HfZrTi2Se8, sheet, +0.5% uniaxial strain in its plane, at right angles to a shortest lattice vector by N12-SX => ionization energy 5.65 eV
B2NSb, isolated sheet, biaxial strain ε_∥ = +0.75% by LDA => ionization energy 4.75 eV
SnMoS4, isolated sheet by HSE06 => ionization energy 6.00 eV
CuCl2 (copper(II) chloride), isolated sheet, uniaxial strain of +2.4% in the sheet plane, transverse to the shortest primitive vector, no Poisson relaxation by r²SCAN => ionization energy 7.11 eV
CdBr2, sheet by HSE06 => ionization energy 8.00 eV
ordered W0.5Mo0.5S1.5Se0.5, isolated sheet by optB86b-vdW (remark: doubtful) => ionization energy 6.03 eV
AgAs2BiSe6, isolated sheet by PBEsol (remark: doubtful) => ionization energy 5.65 eV
BiOBr (bismuth oxybromide), isolated sheet by PBEsol => ionization energy 7.16 eV
ordered CdSe0.75Te0.25, isolated sheet by HSEsol (remark: doubtful) => ionization energy 4.80 eV
PtSeTe, sheet by r²SCAN => ionization energy 5.57 eV
TiSn2Se6, isolated sheet, biaxial strain ε_∥ = +4% by BLYP => ionization energy 5.78 eV
CoCrS2Br2, sheet by LDA => ionization energy 5.74 eV
Sb4S3Se3, sheet, +4% biaxial strain in its plane by SCAN (remark: doubtful) => ionization energy 5.89 eV
GeSbGaTe4, sheet by HSE06 (remark: doubtful) => ionization energy 4.81 eV
TiCl3, sheet, +4% uniaxial strain along a shortest lattice vector by r²SCAN => ionization energy 5.73 eV
GeO (germanium monoxide), isolated sheet by PBEsol => ionization energy 5.59 eV